DFT results

compound, space group, case, functional, remark, result
reaction Rh(C2H4)2(Cp)* → Rh(C2H4)2* + (Cp)* on Rh(111) precovered with 1.9 (Cp) per nm², -, lateral cell area: 1.57 nm², rev-vdW-DF2, "this method missed its lab check on clean surfaces' barriers; the clean surface's value is doubtful; only an estimate, as no saddle converged", "energy of the transition state less that on the clean surface, both relative to the gas 0.69 eV"
alpha-quartz SiO2, P3221, "S on O's site next to interstitial O, charge +1, spin 1/2, about C1 symmetry, nucleus: O with 2 Si at 1.59 to 1.63 Å, 2.93 Å from the atom with the most spin", r²SCAN on HSE06 geometries, -, quadrupole coupling eQVzz/h of ¹⁷O -4.72 MHz; net spin on the atom (in its Voronoi cell) 0.017 electrons
Nb_3/1T-SnS2 (monolayer), -, "most stable structure found, including reactions with the surface", r²SCAN+rVV10, "this method missed its lab check; it reacts with the surface, and a lower structure may well be missing", binding energy per atom against isolated adatoms (positive if bound) 1.20 eV; energy per atom relative to the bulk metal -0.21 eV; binding energy per atom against free atoms (positive if bound) 6.97 eV
reaction of the F⁻ ion with SiH(SiH3)2-H (a cluster model of Si) in water that breaks the Si-H bond, -, "explicit solvation by 6 further H2O, 1 mol dm⁻³ etchant, by an associative mechanism", PBE0-D3(BJ)/SMD//B3LYP-D4, this method missed its lab check, "Gibbs energy barrier at 25 °C (largest rise from the reactants or any minimum reached first) 104.6 kJ/mol; log10 of the Eyring rate per bond in s⁻¹ (25 °C, 1 mol/L of etchant) -5.5"
silyl-transfer reaction Ti(CH3)Cl3 + SiH2Cl2 → Ti(SiHCl2)Cl3 + CH4 in the gas phase, -, -, ωB97M-V//ωB97X-D3(BJ), -, Eckart tunneling factor at the highest transition state (100 °C) 2.1; Eckart tunneling factor at the highest transition state (200 °C) 1.6; Eckart tunneling factor at the highest transition state (300 °C) 1.3; Eckart tunneling factor at the highest transition state (400 °C) 1.2
amorphous HfF4, -, "ligand transfer F* + SiCl(CH3)3 → Cl* + SiF(CH3)3, which hands Cl to a top Hf atom (originally bonded to 6 F), A = 1.39 nm² per surface cell", ωB97M-V//r²SCAN+rVV10, r2SCAN+rVV10 missed its lab check on barriers; one site of one small amorphous model, "activation barrier (from the adsorbed state) 0.59 eV; transition-state energy (relative to the separated reactants) -0.23 eV; reverse barrier (from the adsorbed products) 1.00 eV; overall barrier (largest rise from any state to a later one, desorption included) 1.02 eV"
trigonal ditantalum nitride, P-31m, "Ge diffusion via vacancies, substituting for Ta, as a complex with a vacant Ta site", RPBE on r²SCAN geometries, not checked against measurements; activation energies built on it missed their lab check, migration barrier (along [001]) 3.67 eV; upper bound on the migration barrier (in all three dimensions) 3.75 eV; top of the highest hop in which the guest moves (above the lowest guest-vacancy pair) 3.67 eV
SiI4 on clean monoclinic HfO2(-111), -, "coverage 0.76 per nm², reacted: split into SiI3 (on Hf and O) and I (on Hf), 1 I-Si bond opened", HSE06-D3//r²SCAN+rVV10, not checked against measurements; other products may be lower, reactive adsorption energy from the gas (negative if exothermic) -3.82 eV
Cl loss from SiCl4* to form SiCl3* and Cl* on the Si-terminated (112) facet of tetragonal-phase MoSi2 already carrying 16.9 Si adatoms per nm², -, lateral cell area: 1.24 nm², r²SCAN+rVV10//rev-vdW-DF2, the same calculation in rev-vdW-DF2 missed its lab check on clean surfaces' barriers; the surface itself rearranges; the layer rearranges into a lower form than its reference; the layer has a lower arrangement that the search missed; counts from the reactant's rearranged layer; DFT didn't follow the whole path, activation barrier from the adsorbed reactant 0.47 eV
near-interfacial B_Si defect with H incorporated in Si3N4-on-Si(001), -, 0.7 Å on the silicon side of interface no. 1, HSE06, one site in one model, "net spin moment (charge state -1) 1 μB; largest Hirshfeld spin of one atom, on Si (charge state -1) 0.49 μB"
"WO2(OH)-NHWO2OH + H2O reaction (aq, W–N cleavage, cluster model of oxidized W nitride surface)", -, "3 extra explicit H2O, pure water, hydrolysis reaction", r²SCAN-D4/SMD//B3LYP-D4, "this method missed its lab check; includes the metal's uptake of water; the metal may hold too few waters; forms with a further bridge, which can be much lower, were left out", "Gibbs energy of the reactant complex relative to the separated reactants (25 °C) -59.2 kJ/mol; Gibbs energy of the transition state relative to the separated reactants (W-N breaks, 25 °C) -36.0 kJ/mol; Gibbs energy of the product complex relative to the separated reactants (25 °C) -116.0 kJ/mol"
gas-phase ligand-exchange reaction SiHCl3 + BBr3 → SiBrCl3 + BHBr2, -, -, PBE0-D3(BJ)//ωB97X-D3(BJ), not checked against measurements, reaction enthalpy at 298 K -16.5 kJ/mol
atomic B on the Si-terminated MnP-type RhSi(011) surface, -, "axes b < a < c, 1.3 B atoms/nm², most stable site", rev-vdW-DF2, this method missed its lab check on pure metals, "adsorption energy (B taken from gaseous BH3 minus 3/2 H2, negative if exothermic) -0.08 eV"
HfZrO4, Pc, "interstitial N, net spin 1 μB at charge +4 and 0 μB at charge +3, in a metastable form at charge +4", HISS, one charge is never the lowest (negative U); the host itself traps this carrier about as well; this method missed its lab check, transition level above valence band (+4/+3) 0.68 eV; transition level below conduction band (+4/+3) 5.82 eV
V on Ru's site in amorphous Ru50Zr50, -, mean over sites, PBEsol on r²SCAN geometries, not checked against measurements; a learned potential made the glass; some hops end in hardly any well; sites were chosen for an easy hop of the host's atom, barrier to hop into a neighbouring Ru vacancy 1.33 eV
hexagonal titanium, P6_3/mmc, "freestanding 1.27-nm-thick (10-10)-oriented thin film, thickness 10 atomic layers, two Ti-terminated surfaces, each cut 0.85 Å above the underlying layer, T = 300 K, I ∥ [0001]", r2SCAN, "not checked against measurements; magnetic here, unlike the bulk, perhaps spuriously; functionals differ widely on its moments", ballistic conductance per width (Fermi level shifted by -0.2 eV) 8.57 G₀/nm; ballistic conductance per width (Fermi level shifted by -0.1 eV) 8.30 G₀/nm; ballistic conductance per width (Fermi level shifted by +0.1 eV) 10.0 G₀/nm; ballistic conductance per width (Fermi level shifted by +0.2 eV) 11.8 G₀/nm